Simulation summary

According to r2SCAN, NbV3C2 (space group Imma) has a nearest neighbours (V–C) of 1.99 Å and a nearest neighbours (Nb–C) of 2.13 Å.
At the r2SCAN level, GaSc₂Si (space group Amm2, no. 38) shows a volume of 19 Å³ per atom.